Within HSE06 ΔSCF on r²SCAN+rVV10 geometries, a B atom (bonded to 3 Cl, and to O of the surface) of intact adsorbed BCl3 on OH-terminated m-ZrO2(-111) (4.5 bridging OH nm⁻²) (coverage 0.75 per nm²) (remark: its lab check passed, but had no case like this; a bond of the surface opens) is found to have a B 1s core-level binding energy (CLBE, from the surface's pre-adsorption vacuum level, aligned to one measured peak) of 197.96 eV. A B atom (bonded to 3 C, and to N of the surface) of intact adsorbed BMe3 on clean TiN(100) surface (coverage 0.86 per nm²) was studied in PBEsol ΔSCF on r²SCAN+rVV10 geometries (remark: its lab check passed, but had no case like this; the hole is probably overscreened in this small cell), where its BE(B 1s) relative to the Fermi edge with single-line experimental calibration equals 190.23 eV. Within r²SCAN ΔSCF on r²SCAN+rVV10 geometries, a B atom (bonded to 3 H, and to O of the surface) of intact adsorbed BH3 on bare α-Al2O3(0001) (coverage 0.73 per nm²) (remark: its lab check passed, but had no case like this) is found to have a B 1s core-level binding energy (CLBE, from the surface's pre-adsorption vacuum level, aligned to one measured peak) of 194.75 eV. Within HSE06 ΔSCF on r²SCAN+rVV10 geometries, a B atom (in B2H6; bonded to 4 H, and to Hf of the surface) of reacted B2H6 (rearranged) on monoclinic HfO2 with a fluorinated (001) face carrying bridging fluorine at an areal density of 7.6 nm⁻² (coverage 0.95 per nm²) (remark: its lab check passed, but had no case like this; one of several forms of this termination; the surface is metastable, as it has a lower form; other products may be lower) is found to have a B 1s core-level binding energy (CLBE, from the surface's pre-adsorption vacuum level, aligned to one measured peak) of 193.96 eV. A B atom (bonded to 3 Cl, and to O of the surface) of intact adsorbed BCl3 on β-Si3N4 (0001) with surface densities of 6.0 nm⁻² for OH and 6.0 nm⁻² for NH (coverage 0.67 per nm²) was studied in PBEsol ΔSCF on r²SCAN+rVV10 geometries (remark: its lab check passed, but had no case like this; the surface is metastable, as it has a lower form; a bond of the surface opens), where its B 1s core-level binding energy (CLBE, from the surface's pre-adsorption vacuum level, aligned to one measured peak) equals 198.12 eV.